Simulation summary

DFT-r2SCAN gives CuO4V in #74 (+1% axial strain in the [001] direction) a unit-cell edge length a of 5.609 Å, a lattice parameter b of 6.130 Å, a lattice constant c of 7.611 Å, a density ρ of 4.530 g/cm^3, a ⟨dNN⟩ of 1.756 Å and a shortest center-to-vertex distance in the V coordination polyhedron of 1.673 Å.